Computed values

cadmium telluride (F-43m, no. 216), substitutional Na on the Cd site at the Cd-core 30° Shockley partial, Burgers vector 1/6⟨112⟩, line along ⟨110⟩, glide plane (111), core structure: glide set, unreconstructed, one defect per 18.5 Å of line by r2SCAN -> nearest-neighbour distance of Na in the bulk, charge state -1 2.95 Å, Löwdin atomic charge on Na in the bulk (q = -1) 0.60 e